With PBE, we obtain for tetragonal Ba₂CaO₉Ti₃ [P4/mmm, No. 123] a me* of 0.60 m_e.
Calculations on rhombohedral Li₂O₆SnW [R3, No. 146] with optB88-vdW yield a me* of 0.76 m_e.
Calculations on a 2D sheet of ClGePSn (under an in-plane biaxial strain of +2.25%) with rev-vdW-DF2 yield a me* of 0.22 m_e.
Calculations on orthorhombic HfO₄Sn [P2₁2₁2, No. 18] with PBEsol yield a me* of 0.37 m_e.
Calculations on orthorhombic KO₃PdY [Imm2, No. 44] with r2SCAN yield a me* of 0.51 m_e.
Calculations on trigonal BeSeTeZn [P3m1, No. 156] (under biaxial strain of -1.5% in the (0001) plane) with PBEsol yield a me* of 0.52 m_e.
Calculations on trigonal ordered In₀.₇₅Al₀.₂₅P [P3m1, No. 156] with PBE yield a me* of 0.09 m_e.
With rSCAN, we obtain for a 2D sheet of S₈Sn₃Ti a me* of 0.46 m_e.
With r2SCAN, we obtain for ZrS2 [Pca21] (-1.5% uniaxial strain along [100]) a me* of 0.98 m_e.
Calculations on cubic C₇Sn [P-43m, No. 215] with LDA yield a me* of 0.48 m_e.
With r2SCAN, we obtain for rhombohedral Cl₃CsMn [R-3m, No. 166] (remark: not the ground state) a me* of 1.41 m_e.
With MS2, we obtain for tetragonal BaCaO₆Ti₂ [P4mm, No. 99] (+3% (001) biaxial strain, out-of-plane dimension fixed) (remark: doubtful) a me* of 0.81 m_e.
Calculations on beta-tridymite O₂Si [P6₃/mmc, No. 194] (under biaxial strain of +1.6% in the (10-10) plane) with PBE yield a me* of 0.56 m_e. As measured, O2Si (amorphous) has an electron mass of 0.5 m_e (film, tunnelling effective mass, thermally grown thin oxide, Fowler-Nordheim tunnelling).
Calculations on orthorhombic Mg₂NbO₆Sc [Pmm2, No. 25] with PBEsol yield a me* of 0.48 m_e.
Calculations on tetragonal HfO₈Ti₂Zr [P422, No. 89] (-1.5% axial strain in the [110] direction) with PBEsol yield a me* of 3.07 m_e.
With WC, we obtain for monoclinic O₅PV [C2/m, No. 12] (shear strain of +4.5% between the [010] and [100] directions) (remark: doubtful) a me* of 3.67 m_e.
Calculations on rhombohedral Ba₄GeSeTe₄ [R3m, No. 160] with rSCAN yield a me* of 0.36 m_e.
Calculations on rhombohedral CdO₃P [R3, No. 146] (+1.2% axial strain in the [0001] direction) with PBEsol (remark: doubtful) yield a me* of 1.58 m_e.
With PBEsol, we obtain for cubic Cl₆Rb₂Sn [Fm-3m, No. 225] (under 1 GPa) a me* of 0.43 m_e.
Calculations on tetragonal Ca₄O₅Zn [I4/mmm, No. 139] with PBE yield a me* of 0.46 m_e.
Calculations on ZrSi5C6 [P31m] with GFN1-xTB (tight binding) (remark: doubtful) yield a me* of 4.84 m_e.
With r2SCAN, we obtain for orthorhombic ordered Mg₀.₅Zn₀.₅O [Pmn2₁, No. 31] a me* of 0.30 m_e.
With PBEsol, we obtain for monoclinic InN₃SiZn [Cc, No. 9] (under biaxial strain of -1.2% in the (001) plane) a me* of 0.23 m_e.
With PBE+D3(BJ), we obtain for trigonal Mo₂Se₇TeW₂ [P3m1, No. 156] (under biaxial strain of -4.5% in the (0001) plane) a me* of 0.39 m_e.
Calculations on rhombohedral Cd₂S₄SeZn₃ [R3m, No. 160] with PBE yield a me* of 0.12 m_e.
With SCAN, we obtain for O3-CoNaO₂ [R-3m, No. 166] (under 5 GPa) a me* of 1.21 m_e.
With GLLB-SC, we obtain for monoclinic Br₄Zr [P2/c, No. 13] (under biaxial strain of -1.5% in the (001) plane) (remark: doubtful) a me* of 2.57 m_e.
With r2SCAN, we obtain for orthorhombic Al₂CO [Ima2, No. 46] (remark: doubtful: the gap is so narrow that the bands may be inverted) a me* of 0.24 m_e.
With r2SCAN, we obtain for monoclinic ordered InP₀.₄As₀.₆ [C2, No. 5] a me* of 0.03 m_e.
Calculations on monoclinic O₅SnW [Cm, No. 8] (under biaxial strain of -0.75% in the (001) plane) with PBEsol yield a me* of 1.69 m_e.
Calculations on tetragonal ordered ZnS₀.₅Se₀.₅ [P-4m2, No. 115] (under biaxial strain of +1.5% in the (110) plane) with PBE+D3(BJ) yield a me* of 0.13 m_e.
With PBEsol, we obtain for calcite-type InBO3 [R-3c] (-4.5% biaxial strain in the (10-10) plane, other dimensions held) a me* of 0.48 m_e.